## glassy AlOF, reaction Al(py)2* + 3 F* → Al vacancy + AlF3(py)2(g) (py = pyridine) at a top Al atom (originally bonded to 4 F and 2 O), on a reconstructed surface, cell area 1.39 nm²
ωB97M-V//r2SCAN+rVV10 results
remark: not checked against measurements; a state may be metastable; crowded by its periodic images; one site of one small amorphous model
etch product desorption energy: 3.38 eV

## (100)-oriented β-ZrF4 surface, reaction Zr(C2H5)2* + 2 F* → Zr vacancy + ZrF2(C2H5)2(g) at a top Zr atom (originally bonded to 6 F), periodic surface cell, 1.54 nm² in area
ωB97M-V//r2SCAN+rVV10 results
remark: not checked against measurements
etch product desorption energy: 3.61 eV

## glassy GaF3, reaction GaCl* + 2 F* → Ga vacancy + GaF2Cl(g) at a top Ga atom (originally bonded to 5 F), periodic surface cell, 1.39 nm² in area
rev-vdW-DF2//r2SCAN+rVV10 results
remark: not checked against measurements; one site of one small amorphous model
etch product desorption energy: 2.43 eV

## F-terminated m-ZrO2(-111) (18.0 F nm⁻²), reaction Zr(hfac)* + 3 F* → Zr vacancy + ZrF3(hfac)(g) at a top Zr atom (originally bonded to already come out onto the surface, 6.4 Å from its site, and has 6 F), on a reconstructed surface, cell area 1.33 nm²
r2SCAN+rVV10 results
remark: not checked against measurements; the surface has many rebuilt forms, and lower ones may exist; the surface is metastable, as it has a lower form
etch product desorption energy: 3.03 eV

## fluorinated w-ZnO(10-10) (11.9 F/nm²), reaction Zn(DME)* + 2 F* → Zn vacancy + ZnF2(DME)(g) (DME = 1,2-dimethoxyethane) at a top Zn atom (originally bonded to 4 F and 1 O), periodic surface cell, 1.34 nm² in area
HSE06-D3(BJ)//r2SCAN+rVV10 results
remark: not checked against measurements; the surface is metastable, as it has a lower form
etch product desorption energy: 2.76 eV

## fluorinated α-Al2O3(0001), with 15.3 F per nm², reaction Al(OiPr)* + 2 F* → Al vacancy + AlF2(OiPr)(g) at a top Al atom (originally bonded to 3 O and 3 F), 1.37 nm² cell
RPBE//r2SCAN+rVV10 results
remark: not checked against measurements
etch product desorption energy: 2.05 eV

## α-AlF3(01-12) with one added AlF3 unit, reaction AlCl3* → AlCl3(g) at the added Al atom (originally bonded to 5 F), 1.92 nm² cell
HSE06-D3(BJ)//r2SCAN+rVV10 results
remark: not checked against measurements; a state may be metastable
etch product desorption energy: 2.70 eV

## fluorinated bixbyite In2O3(111) with 3.4 F/nm², reaction InBr2* + F* → In vacancy + InFBr2(g) at a top In atom (originally bonded to 3 O and 3 F), periodic surface cell, 1.78 nm² in area
rev-vdW-DF2//r2SCAN+rVV10 results
remark: not checked against measurements; a state may be metastable
etch product desorption energy: 4.85 eV